First-principles data

## NiCp(NO) adsorbed on Ni/Si-terminated NiSi(111)
rev-vdW-DF2 results
shortest bond from adsorbate Ni to surface Si: 2.31 Å
shortest bond from adsorbate Ni to surface Ni: 2.65 Å
shortest bond from adsorbate N to surface Si: 1.80 Å
shortest bond from adsorbate O to surface Si: 1.79 Å
longest Ni-C bond length within the adsorbate: 2.15 Å
longest C-C bond length within the adsorbate: 1.45 Å

## Ni(cyclo[C(CHCH3)CHCHCHCH]) adsorbed on Ni-terminated δ-Ni2Si(100) (axes b < a < c)
rev-vdW-DF2 results
shortest bond from adsorbate Ni to surface Si: 2.28 Å
shortest bond from adsorbate Ni to surface Ni: 2.42 Å
shortest bond from adsorbate C to surface Ni: 2.04 Å
longest C-C bond length within the adsorbate: 1.51 Å
longest Ni-C bond length within the adsorbate: 2.10 Å

## Ni(CH3CH(CH3)NCHCNCH(CH3)CH3) adsorbed at the (111) face of NiSi2 with Si termination
rev-vdW-DF2 results
shortest bond from adsorbate Ni to surface Si: 2.28 Å
shortest bond from adsorbate Ni to surface Ni: 2.61 Å
shortest bond from adsorbate N to surface Si: 1.88 Å
shortest bond from adsorbate C to surface Si: 1.91 Å
longest C-C bond length within the adsorbate: 1.53 Å
longest C-N bond length within the adsorbate: 1.49 Å